Simulation summary

r2SCAN+rVV10 gives Tl₂TiS₄ (space group Pbca) a mean Tl Bader volume of 27.9 Å3, a mean Ti Bader volume of 9.1 Å3 and a mean S Bader volume of 25.5 Å3.

r2SCAN+rVV10 gives RbTlMgI₄ (space group P2₁/m) a mean Rb Bader volume of 30.6 Å3, a mean Tl Bader volume of 33.8 Å3, a mean Mg Bader volume of 6.9 Å3 and a mean I Bader volume of 56.1 Å3.

r2SCAN meta-GGA gives V₁₂CrAl₃ (space group Pmmm) a mean V Bader volume of 13.1 Å3, a mean Cr Bader volume of 15.5 Å3 and a mean Al Bader volume of 14.8 Å3.

r2SCAN meta-GGA gives KAgCO₃ (space group Pcca) a mean K Bader volume of 18.9 Å3, a mean Ag Bader volume of 19.3 Å3, a mean C Bader volume of 3.0 Å3 and a mean O Bader volume of 14.9 Å3.

r2SCAN meta-GGA gives FeCo₄Ir (space group P4/mmm) a mean Fe Bader volume of 10.9 Å3, a mean Co Bader volume of 10.9 Å3 and a mean Ir Bader volume of 16.6 Å3.

r2SCAN+rVV10 gives TaP4S6Cl5 (space group P-1) a mean Ta Bader volume of 11.1 Å3, a mean P Bader volume of 17.2 Å3, a mean S Bader volume of 27.3 Å3 and a mean Cl Bader volume of 29.9 Å3.

r2SCAN meta-GGA gives BaErF₅ (space group C2/c) a mean Ba Bader volume of 22.8 Å3, a mean Er Bader volume of 11.8 Å3 and a mean F Bader volume of 13.6 Å3.

r2SCAN+rVV10 predicts that Fr₄Ca₃Br₁₀ (space group I4/mmm) has a mean Fr Bader volume of 45.1 Å3, a mean Ca Bader volume of 13.2 Å3 and a mean Br Bader volume of 41.8 Å3.